First-principles data

compound; system; theory; remark; result
Ge(001)-2x1:Cl; "reaction AsH3(g) + Cl* → AsH2* + HCl(g) (exchange with a surface group; the two bonds swap partners) at a surface Ge atom, 2.56 nm² cell"; RPBE//r2SCAN+rVV10; "not checked against measurements; a higher saddle may lie on the way; the saddle covers only a later part of the step; the saddle covers only part of the step"; reverse barrier from the adsorbed products 0.68 eV
near-interface O vacancy in HfO₂/SiO₂/strained Si₀.₅Ge₀.₅(001) (in-plane lattice constant of Si); 0.3 Å into the Si0.5Ge0.5 from interface 1, the upper (001) face of Si0.5Ge0.5 against SiO2, total charge +1, reaction: Si-H-Si → Si-Si + H on a nearby anion; HSE06 hybrid DFT; "one path at one site in one model; the products have a lower arrangement; not checked against measurements"; "reverse energy barrier 1.43 eV; energy change of the reaction (products minus reactants) 0.73 eV"
H/Si(110) at a coverage of one H on every top-layer Si atom; "etch step (*Si)SiH3 + *Si-H → *Si-*Si + SiH4(g) (SiH4 leaving, with a neighbour's H; once the site has reacted with 2 H2), 1.25 nm² cell"; HSE06-D3(BJ)//r2SCAN+rVV10; "r2SCAN+rVV10 missed its lab check on barriers; a higher saddle may lie on the way; may include the relief of strain in an etched pit; the saddle covers only part of the step"; reverse barrier from the adsorbed products 1.56 eV
amorphous SiO₂ with 4.1 OH groups per square nanometer; reaction O-H* + SiMe3(NMe2) → O-SiMe3* + HNMe2 (first ligand exchange), 1.45 nm² cell; RPBE//r2SCAN+rVV10; "r2SCAN+rVV10 missed its lab check on barriers; a barrierless path may exist; a higher saddle may lie on the way; one patch of a glass that a learned potential made; the saddle covers only a later part of the step; the saddle covers only part of the step"; reverse barrier from the adsorbed products 1.23 eV
β-Si3N4(0001) with 6.0 F and 6.0 NH per nm²; "etch step (*N)2SiF2 + HCl(g) → (*N)SiClF2 + *NH (HCl breaking the Si-N back bond; once the site has reacted with 1 HF; the site also has a dative bond to *NH2), 1.50 nm² cell"; HSE06-D3(BJ)//r2SCAN+rVV10; "r2SCAN+rVV10 missed its lab check on barriers; other bonds change too"; reverse activation barrier 2.90 eV
pristine In₀.₅Ga₀.₅As(110); "etch step *AsH2 + *AsH → *As + AsH3(g) (AsH3 forming from AsH2 and a neighbouring AsH; once the site has reacted with 3 HCl), 1.46 nm² cell"; RPBE//r2SCAN+rVV10; "not checked against measurements; a higher saddle may lie on the way; the alloy is an ordered stand-in; the initial surface may have a lower form; the product's form varies between like surfaces; the saddle covers only a later part of the step; the saddle covers only part of the step"; reverse barrier from the adsorbed products 0.57 eV
regular Si-N bond near the interface of nitrided SiO₂ on the polar faces of 4H-SiC; 0.3 Å into the amorphous SiO2 from interface 1, the Si face, (0001), of 4H-SiC against nitrided SiO2, total charge 0, reaction: among the atoms of Si-N + HCl, a step that breaks Si-C and Cl-H and forms Si-Cl, Si-C and N-H; HSE06 hybrid DFT; "one path at one site in one model; a more direct path may be much lower; more than one step, with one saddle converged; not checked against measurements"; reverse energy barrier 1.83 eV
Si₂Ge≡Ge• centre near the SiO₂/relaxed Si₀.₂₅Ge₀.₇₅(001) interface; 0.9 Å into the Si0.25Ge0.75 from interface 1, total charge 0, reaction: Ge• + H2O → Ge-OH + H; r2SCAN meta-GGA; "one path at one site in one model; the released atom ends up bonded, not free; the products have a lower arrangement; not checked against measurements"; "reverse energy barrier 0.47 eV; energy change of the reaction (products minus reactants) 0.52 eV"
adsorbate-free anatase TiO₂(001); etch step CH3F(g) → CH3 (on 1 O) + F (on 1 Ti), with the surface's Ti-O parted (CH3F breaking its C-F bond), 1.28 nm² cell; ωB97M-V//r2SCAN+rVV10; "not checked against measurements; a higher saddle may lie on the way; the saddle covers only a later part of the step; the saddle covers only part of the step; the surface is metastable, as it has a lower form"; reverse activation barrier, E_a,rev 3.17 eV
bare α-Al2O3(0001); "reaction AlMe2* → AlMe* + Me* (further dissociation; following AlMe3 → AlMe2* + Me*; the grafted Al is bonded to three O of the surface), 1.37 nm² cell"; rev-vdW-DF2//r2SCAN+rVV10; "not checked against measurements; other bonds change too"; barrier for the reverse reaction 0.39 eV
pristine GaP(110); "etch step *GaCl + Cl2(g) → *GaCl-Cl + Cl (on 1 P), where Cl is shared with Ga (Cl2 splitting its Cl-Cl bond; once the site has reacted with 1 Cl2), 1.25 nm² cell"; r2SCAN+rVV10; "not checked against measurements; a barrierless path may exist; a higher saddle may lie on the way; a lower path may exist; the molecule first splits at other atoms; the saddle covers only a later part of the step; the saddle covers only part of the step"; reverse activation barrier 0.13 eV
hydroxylated rutile SnO₂(110) with 4.7 terminal and 4.7 bridging OH groups per nm²; "reaction O-Ga(NMe2)2* + H2O → O-Ga(NMe2)(OH)* + HNMe2 (co-reactant's ligand exchange; following O-H* + Ga(NMe2)3 → O-Ga(NMe2)2* + HNMe2; the grafted Ga is bonded to one O and one OH of the surface), 1.29 nm² cell"; rev-vdW-DF2//r2SCAN+rVV10; "r2SCAN+rVV10 missed its lab check on barriers; a barrierless path may exist; sensitive to the slab's thickness; the reference surface relaxed to a lower form; the starting surface has a lower form; the surface rearranged as it relaxed"; reverse barrier from the adsorbed products 0.88 eV
Si dangling bond back-bonded to three O atoms near the interface of SiO₂ on Si₀.₇₅Ge₀.₂₅(001) strained to Si; 3.6 Å into the amorphous SiO2 from interface 2, total charge 0, reaction: Si-H + NH3 → Si-NH2 + H2; RPBE; "one path at one site in one model; the products have a lower arrangement; not checked against measurements"; reverse energy barrier 1.51 eV